Ga2Se2Te (I41md); HSE; theoretical VBM–CBM gap: 2.64 eV
Al4AsSb3 (P3m1), +1.5% uniaxial strain along [0001]; HSE; theoretical VBM–CBM gap: 0.93 eV
rhombohedral La2Rh3Ge (R-3m), ε_biax = -4.5% in the (0001) plane, all other strains zero; HSEsol; theoretical VBM–CBM gap: 0.00 eV
Ga4AlSb3As2 (Imm2); GW (G0W0@r²SCAN); theoretical VBM–CBM gap: 1.10 eV